crystal	symmetry	case	theory	D(E) averaged from about 0.4 eV below to about 0.4 eV above E_F [states/eV per atom]
orthorhombic SrLaTi2O6	#31	O-site N (NO) (site 3 of 4), 1 out of 24	SCAN+rVV10	0.253